Computed values

P63/mmc Ru(0001) on C2/m GaTe(20-1)
functional: r2SCAN+rVV10
minimum interfacial distance: 2.53 Å
interface dipole potential step ΔV: 0.88 eV

P4/mmm MnIr (101) on a P2₁/c La₂Si₂O₇ (001) substrate
functional: r2SCAN+rVV10
minimum interfacial distance: 1.97 Å
interface dipole potential step ΔV: 1.48 eV

I4/m Nb₅Te₄ (110) on a R-3m NaHoS₂ (10-14) substrate
functional: r2SCAN+rVV10
minimum interfacial distance: 2.76 Å
interface dipole potential step ΔV: 0.55 eV

Pm-3m HfIr₃ (100) on a Fdd2 Ba₃P₄ (010) substrate
functional: r2SCAN+rVV10
minimum interfacial distance: 2.26 Å
interface dipole potential step ΔV: 2.35 eV

P4/mmm NbRu (101) on a P4₁2₁2 MgAs₄ (103) substrate
functional: r2SCAN+rVV10
minimum interfacial distance: 2.43 Å
interface dipole potential step ΔV: -0.03 eV

Cmcm HfGe₂ (010) on a R-3m AgScO₂ (0001) substrate
functional: r2SCAN+rVV10
minimum interfacial distance: 1.80 Å
interface dipole potential step ΔV: 1.81 eV

P6/mmm YSi₂ (10-11) on a C2/c Nb₂O₅ (100) substrate
functional: r2SCAN+rVV10
minimum interfacial distance: 1.70 Å
interface dipole potential step ΔV: -0.89 eV

P-6m2 MoC (11-20) on a Pbcn CaNb₂O₆ (100) substrate
functional: r2SCAN+rVV10
minimum interfacial distance: 2.23 Å
interface dipole potential step ΔV: 3.77 eV

Pm-3n V₃Si (100) on an I4/mmm CsAuCl₃ (001) substrate
functional: r2SCAN+rVV10
minimum interfacial distance: 2.32 Å
interface dipole potential step ΔV: -0.43 eV

Im-3m Ir₃Ge₇ (110) on a F-43m AlSb (110) substrate
functional: r2SCAN+rVV10
minimum interfacial distance: 2.42 Å
interface dipole potential step ΔV: 0.13 eV

Fm-3m Pt (111) on a P6₃/mmc BN (0001) substrate
functional: r2SCAN+rVV10
minimum interfacial distance: 3.18 Å
interface dipole potential step ΔV: 0.97 eV

R-3m PdCoO₂ (01-12) on a Pmn2₁ Cu₂HgSiSe₄ (010) substrate
functional: r2SCAN+rVV10
minimum interfacial distance: 2.00 Å
interface dipole potential step ΔV: 0.28 eV

Pnma BaBr₂ (001) on a P3₂21 SiO₂ (10-10) substrate
functional: r2SCAN+rVV10
minimum interfacial distance: 2.26 Å

Fm-3m Cu (100) on an I4mm Pb₂ZrTiO₆ (110) [perovskite (100)] substrate
functional: r2SCAN+rVV10
minimum interfacial distance: 2.06 Å
interface dipole potential step ΔV: 1.58 eV

Cmcm YSi (111) on a Pca2₁ Bi₂MoO₆ (110) substrate
functional: r2SCAN+rVV10
minimum interfacial distance: 1.70 Å
interface dipole potential step ΔV: -0.56 eV

I4/mcm V₅Si₃ (110) on a P-4m2 InGaP₂ (100) [zincblende (110)] substrate
functional: r2SCAN+rVV10
minimum interfacial distance: 2.35 Å
interface dipole potential step ΔV: -0.38 eV